First-principles data

compound & space group & system & experiment & method & result \\
\hline
Tl2ZrSe3 & P21/m & - & - & r²SCAN & density ρ 7.07 g cm⁻³; energy relative to competing phases -16 meV/atom; E_coh 3.97 eV atom⁻¹ \\
β-Y2Si2O7 & - & - & - & HSE06 & theoretical VBM–CBM gap 6.60 eV \\
Co2FeAl & Fm-3m, No. 225 & - & - & PBEsol+DMFT at 600 K with a fixed double counting & DMFT magnetic-ion character of the band-edge states (lesser of the two edge values, 0 if there is no gap or a broad band defines it) 0.00 %; DMFT lasting moment m averaged over the Fe sites 2.57 μ_B \\
TiGeO4 & I41md, No. 109 & compare: mixture & - & LDA against the same mixture relaxed again & energy above the competing phase assemblage in the local-density approximation 51 meV/atom \\
Cs2K(CO3)F & C2, No. 5 & - & - & diffusion Monte Carlo on cohesion (with LDA's fixed nodes, against r2SCAN) & change in cohesive energy on going from DFT to diffusion QMC 0.02 eV atom⁻¹ \\
V5Cr4Ru & R-3m, No. 166 & - & - & r²SCAN & atomic volume 12.9 Å³/atom \\
SrZn2N2 & P-3m1, No. 164 & gap: own, wavelength: 589, thickness: 500 & - & r²SCAN & theoretical absorption onset offset E_onset − E_g 0.03 eV; theoretical Kane parameter E_p for the transition across the lowest direct bandgap 4.44 eV; index of refraction at 589 nm 2.76; optical birefringence at 589 nm 0.080 \\
Zr2MoO6 & P-1, No. 2 & - & - & r2SCAN+U & incompressibility 229 GPa \\
(210) Zr2S surface & Pnnm, No. 58 & - & - & PBEsol & surface energy σ 1.66 J m-2 \\
rock-salt GaP & Fm-3m & - & GaP (zincblende, F-43m): formation enthalpy = -102.5 kJ/mol (300 K) & r²SCAN & heat of formation -0.03 eV atom⁻¹ \\
CdZnMnTe3 & Imm2 & - & - & HSE06 & theoretical smallest direct gap 2.23 eV \\
CePdPtGe2 & P4/nmm, No. 129 & - & - & r²SCAN & maximum local magnetic moment 0.96 μ_B; μ_0M_s 0.00 T; magnitude of the spin polarisation of the Fermi-level density of states 0.00 %; energy of the lowest non-ferromagnetic order relative to the ferromagnetic state -6 meV per magnetic atom \\
HfTe & Pnma, No. 62 & - & - & r²SCAN & heat of formation -0.75 eV atom⁻¹ \\
(100) Pb2TiO(SeO3)2ClF surface & P21, No. 4 & - & - & r2SCAN+rVV10 & surface energy σ 0.51 J m-2 \\
Sr2ZnReO6 & I4/m & - & - & r²SCAN & heat of formation -2.41 eV atom⁻¹ \\
(001) MgNiSnO4 surface & P4122, No. 91 & - & - & r²SCAN & surface energy σ 1.38 J m-2 \\